Computed values

Zr3Pt2RhZn3 in P-62m
functional: r²SCAN
E$_{form}$: -0.82 eV per atom